First-principles data

Within r2SCAN+rVV10, layered hexagonal ZnO co-doped with 4.17 cat% Na and 4.17 cat% In, held flat (stress-free, one quasi-random Zn44Na2In2O48 cell) is found to have a mean Bader net atomic charge on zinc of 1.31 e, a mean Bader net atomic charge on sodium of 0.85 e, a mean Bader net atomic charge on indium of 1.88 e and a mean Bader net atomic charge on oxygen of -1.31 e.

cubic zinc-blende ZnO with 16.7% of the cations substituted by Li and 16.7% by Y (stress-free, one quasi-random Zn32Li8Y8O48 cell) was studied in r2SCAN+rVV10, where its mean Bader net atomic charge on zinc equals 1.26 e, its mean Bader net atomic charge on yttrium equals 2.14 e, its mean Bader net atomic charge on lithium equals 0.89 e and its mean Bader net atomic charge on oxygen equals -1.34 e.

Within r2SCAN+rVV10, Pca2₁ ZrO2 with 3.12% Zn on cation sites, compensated by vacancies on 1.56% of O sites (clamped to the polar phase's (111) plane at -2% biaxial strain, in its own lowest orientation, one quasi-random Zr31ZnO63 cell) is found to have a mean Bader net atomic charge on zinc of 1.37 e, a mean Bader net atomic charge on zirconium of 2.68 e and a mean Bader net atomic charge on oxygen of -1.34 e.

Within r2SCAN+rVV10, Zr-doped wurtzite ZnO with Zr on 2.08% of cation sites and charge-compensating vacancies on 2.08% of cation sites (stress-free, one quasi-random Zn46ZrO48 cell) is found to have a mean Bader net atomic charge on zinc of 1.29 e, a mean Bader net atomic charge on zirconium of 2.58 e and a mean Bader net atomic charge on oxygen of -1.29 e.

cubic rocksalt (B1) ZnO with 4.17% manganese substitution on the cation sublattice (stress-free, one quasi-random Zn46Mn2O48 cell) was studied in r2SCAN+rVV10, where its mean Bader net atomic charge on zinc equals 1.33 e, its mean Bader net atomic charge on manganese equals 1.48 e and its mean Bader net atomic charge on oxygen equals -1.34 e.

Within r2SCAN+rVV10, La-doped rocksalt Zn0.67Mg0.33O with La on 4.17% of cation sites and charge-compensating cation vacancies on 2.08% (stress-free, one quasi-random Zn29Mg16La2O48 cell) is found to have a mean Bader net atomic charge on zinc of 1.31 e, a mean Bader net atomic charge on magnesium of 1.75 e, a mean Bader net atomic charge on lanthanum of 2.02 e and a mean Bader net atomic charge on oxygen of -1.46 e.